Mg<sub>2</sub>Au<sub>2</sub>Ag<sub>3</sub> in C2/m, #12, (100) facet, 8.8 Å thick
functional: DFT (PBEsol)
specific surface energy: 1.21 J/m²

CsCuF3 in P4/mbm, (101) surface, 6.7 Å film
functional: DFT (PBEsol)
remark: doubtful
specific surface energy: 0.26 J/m²

Rb<sub>4</sub>Cd<sub>4</sub>O<sub>2</sub>Se<sub>3</sub>S in P1, #1
functional: r2SCAN meta-GGA
average electron effective mass: 0.24 m0

MgLaPdSi<sub>2</sub> in I-4m2, #119
functional: HSE03
density of states N(E) averaged over approximately E<sub>F</sub> ± 0.4 eV: 0.224 states/eV per atom